First-principles data

[r²SCAN+SOC] Nb2Cs5S4Cl9 (Immm): undoped Seebeck coefficient (b, 900 K) = -430 μV/K
[r²SCAN+SOC] Co2SrGeN (Cmcm): magnetic anisotropy constant = 0.073 MJ/m³, magnetic anisotropy energy = 0.017 meV per magnetic atom
[r2SCAN] Pd3Cu2O8 (C2/m): magnon bandwidth = 107 meV, fastest magnon speed = 44 km/s
[r²SCAN+U] IrFeKO6 (C2): field gradient Vzz (Ir) = -19.2 ×10²¹ V/m², field gradient's asymmetry (Ir) = 0.95, quadrupole coupling size (Ir) = 379 MHz, highest NQR line (Ir) = 216 MHz
[r²SCAN with HSE06 band edges] CsNaTiO3 (Cmcm), Nb on Ti's site, in the growth that favours it most (remark: further charges may be stable): formation energy with Fermi level at valence band top (charge +1) = -3.30 eV, formation energy with Fermi level at valence band top (charge 0) = 0.92 eV
[r2SCAN] Na4BeAlSi4O12Cl (I-4): rms displacement at 298 K (Na, c) = 0.119 Å, rms displacement at 298 K (Na, perpendicular to c) = 0.123 Å, rms displacement at 298 K (Be, c) = 0.080 Å, rms displacement at 298 K (Be, perpendicular to c) = 0.083 Å, rms displacement at 298 K (Al, c) = 0.071 Å, rms displacement at 298 K (Al, perpendicular to c) = 0.077 Å
[r2SCAN] IrPdLi4O6 (C2): field gradient Vzz (Ir) = -26.5 ×10²¹ V/m², field gradient's asymmetry (Ir) = 0.07, quadrupole coupling size (Ir) = 524 MHz, highest NQR line (Ir) = 262 MHz
[r2SCAN] CrWZr (Imma) (remark: The state that began with all its spins parallel has lost its moments, and lies 49 meV per spin above this order in r2SCAN, which is far less than parallel spins do in the model. So its spins don't follow the model, and none of these values can be relied on): Neel temperature = 383 K
[HSE06] rhombohedral LaAlO3 (R-3c), vacancy of Al next to interstitial H (remark: the host may rearrange around v_Al–H_i(+2); a level of v_Al–H_i may be missing): net spin moment (charge +2) = 2 μB
[r2SCAN] Sc2MoO6 (P42/mnm), at 300 K: median free path (heat carriers) = 7.5 nm, median speed (heat carriers) = 4.1 km/s, median lifetime (heat carriers) = 1.6 ps
[r²SCAN+rVV10 shifted to the HSE06 gap] TaFrSiS5 (P-1): direct absorption at 589 nm = 12 per μm
[r²SCAN with HSE06 band edges] GaNdBaO4 (P2_12_12_1), Nd antisite on the Ba site, at the chemical potential limit most favorable to the defect (remark: further charges may be stable): formation energy with Fermi level in mid gap = 0.16 eV
[r²SCAN+SOC] Y2MnGe3 (Pmm2): orbital moments (spins along a, Mn) = 0.024 μB, orbital moments (spins along b, Mn) = 0.008 μB
[r²SCAN+rVV10] tetragonal InPS4(100) covered by orthorhombic FeB(001) (remark: this method failed a lab check: work of separation): work of separation = 1.37 J/m²
[r²SCAN with HSE06 band edges] Ca2Al2Hf2O9 (Pbcn), Nb on Hf's site: unpaired electrons (charge -3) = 2
[HSE06+SOC] InCuSeS (I2_12_12_1), hole carriers: highest power factor over relaxation time (with a coefficient of at least 100 microvolt per K, 300 K) = 14 ×10¹⁰ W/(m K² s)